Calculated properties

Y3Rh7Pt2 (R-3m) by DFT (r2SCAN) => smallest rhodium–rhodium separation d_min 2.61 Å, nearest-neighbour Rh–Pt distance 2.66 Å, nearest-neighbour Y–Rh distance 3.00 Å, nearest-neighbour Y–Pt distance 3.03 Å
Zr3RhAl3Si2 (P-62m) by DFT (r2SCAN) => electric field gradient V_zz at Zr 3.51 ×10²¹ V/m², electric field gradient asymmetry η at the zirconium nucleus 0.79, magnitude of the Zr quadrupole coupling constant 14.9 MHz, highest-frequency Zr NQR line 4.09 MHz, electric field gradient V_zz at Rh 0.51 ×10²¹ V/m², electric field gradient asymmetry η at the rhodium nucleus 0.00
C6HN2OS4 (Fdd2) by r2SCAN+rVV10 => imaginary dielectric function ε_2 (interband only) at 3 eV 3.9, imaginary dielectric function ε_2 (interband only) at 5 eV 1.6
C16H13FN2O6 (P21) by r2SCAN+rVV10 => CBM effective mass 19.00 m_e
Cs2BaSn2Se4 (C2/m) by r2SCAN+rVV10 => mean atoms-in-molecules (AIM) basin volume for Cs 38.3 Å3, mean atoms-in-molecules (AIM) basin volume for Ba 27.5 Å3, mean atoms-in-molecules (AIM) basin volume for Sn 26.2 Å3, mean atoms-in-molecules (AIM) basin volume for Se 41.0 Å3
KTl (P6_3/mmc) by DFT (r2SCAN) => CIE L* 84, a* value -5, CIE 1976 b* coordinate 18, CIE 1976 a,b chroma 18
Ca3Rh2H (C2/c) by DFT (r2SCAN) => nearest-neighbour Rh–H distance 1.80 Å, nearest-neighbour Ca–H distance 2.49 Å
AgZn8Ga5 (I-4) by DFT (r2SCAN) => imaginary dielectric function ε_2 (interband only) at 3 eV 13, imaginary dielectric function ε_2 (interband only) at 5 eV 3.0
Tm2Pt (Pnma) by DFT (r2SCAN) => unscreened Drude plasma energy 2.59 eV, smallest eigenvalue of the unscreened plasma frequency tensor 1.80 eV, lowest plasmon energy ħω_pl 13.74 eV, α_s (opaque sample) 48 %, luminous transmittance T_lum for a 10 nm thin film 27 %, width of the photon-energy range with hyperbolic dispersion 0.00 eV
HfTi4In5 (P4/mmm) by DFT (r2SCAN) => magnetic moment per atom 0.00 μB/atom
SrMg2Bi2 (P-3m1) by r2SCAN+rVV10 => VB1–VB2 splitting 0.00 eV
NiC4O4·4H2O (C2/c) by r2SCAN+U+rVV10 => mean Ni spin moment together with the spin it induces in its surroundings 2 μB